[r²SCAN] orthorhombic SrLu2O4 [Pnma, #62]: electronic permittivity = 3.93, ionic permittivity = 13.1, refractive index = 1.98, birefringence = 0.054, reflectance below the gap = 0.109, electronic polarisability = 11.5 Å³ per formula unit
[r²SCAN] monoclinic Ba2LaNbO6 [C2/m, #12]: electronic permittivity = 4.49, ionic permittivity = 43.3, refractive index = 2.12, birefringence = 0.018, reflectance below the gap = 0.129, electronic polarisability = 20.8 Å³ per formula unit
[r²SCAN] tetragonal Ca3Ta2O8 [I41/a, #88]: highest polar longitudinal frequency = 832 cm-1
[r2SCAN+U and HSE06] pyrochlore Mn2In2O7: highest polar longitudinal frequency = 734 cm-1
[HSE06 + SOC] tetragonal KMgP [P4/nmm, #129], free holes: Seebeck coefficient at 600 K (doping 1e+18 per cm³) = 728 μV/K, Seebeck coefficient at 600 K (doping 1e+19 per cm³) = 530 μV/K, Seebeck coefficient at 600 K (doping 1e+20 per cm³) = 334 μV/K, Seebeck coefficient at 600 K (doping 1e+21 per cm³) = 150 μV/K
[r2SCAN + SOC] monoclinic Ag2Al2Te3Se [C2, #5], CB electrons: Seebeck coefficient at 300 K (doping 1e+18 per cm³) = -257 μV/K, Seebeck coefficient at 300 K (doping 1e+19 per cm³) = -96 μV/K, Seebeck coefficient at 300 K (doping 1e+20 per cm³) = -27 μV/K
[r2SCAN + SOC] orthorhombic SrNH [Pnma, #62], free holes: highest power factor over relaxation time (300 K) = 13 ×10¹⁰ W/(m K² s), highest power factor over relaxation time (600 K) = 40 ×10¹⁰ W/(m K² s), highest power factor over relaxation time (900 K) = 62 ×10¹⁰ W/(m K² s)
[r2SCAN+U and HSE06] MgNiF4 [I41md]: strongest infrared line = 457 cm-1, strongest infrared line's intensity = 617 km/mol, total infrared intensity = 1458 km/mol, highest polar longitudinal frequency = 590 cm-1
[r²SCAN] triclinic Au3ScO6 [P-1, #2], at T = 600 K: cubic forces at classical thermal displacements percent of harmonic = 20, four phonon percent of heat carrying phonons scattering = 21, tunnelling percent of conductivity = 8
[HSE06 + SOC] monoclinic BiSe2 [C2/m, #12]: undoped Seebeck coefficient (300 K) = -283 μV/K, undoped Seebeck coefficient (600 K) = -122 μV/K, undoped Seebeck coefficient (900 K) = -74 μV/K
[r2SCAN+U] tetragonal MgMn5O8 [I-4m2, #119], at T = 300 K: median free path (heat carriers) = 75 nm, median speed (heat carriers) = 3.5 km/s, median lifetime (heat carriers) = 18 ps
[r2SCAN+U] monoclinic AgCrO2F2 [P21/m, #11], at T = 300 K: median free path (heat carriers) = 3.0 nm, median speed (heat carriers) = 2.2 km/s, median lifetime (heat carriers) = 1.7 ps
[r2SCAN + SOC] tetragonal BaMgBiF [P4/nmm, #129], CB electrons (remark: The undoped crystal's own electrons and holes change the coefficient by 10 μV/K or more up to 10¹⁸ per cm³ at 900 K, and the second set's often at heavier doping and lower temperature too. Those values hang on the gap, and on giving electrons and holes the same relaxation time. r2SCAN usually makes a gap too narrow. HSE06 gives these bands a gap of 0.90 eV): highest power factor over relaxation time (300 K) = 6.4 ×10¹⁰ W/(m K² s), highest power factor over relaxation time (600 K) = 22 ×10¹⁰ W/(m K² s), highest power factor over relaxation time (900 K) = 42 ×10¹⁰ W/(m K² s)
[HSE06 + SOC] monoclinic Ag2HgSiSe3S [Cm, #8], CB electrons: Seebeck coefficient at 900 K (doping 1e+18 per cm³) = -440 μV/K, Seebeck coefficient at 900 K (doping 1e+19 per cm³) = -250 μV/K, Seebeck coefficient at 900 K (doping 1e+20 per cm³) = -115 μV/K
[PBEsol + SOC] Hf2Nb2Zn [I4/mmm]: resistivity rise at 300 K = 0.36 % per K, resistivity at 77 K = 5.9 μΩ cm, resistivity of 8nm wire along best of three axes at 300 K = 33 μΩ cm, current weighted mean free path at 300 K = 2.6 nm, Drude lifetime at 300 K = 5.5 fs, electronic thermal conductivity by Wiedemann Franz at 300 K = 21 W/(m K)
[r2SCAN+rVV10] tetragonal CdBeTe2 [I-42d, #122]: formation energy = -0.47 eV/atom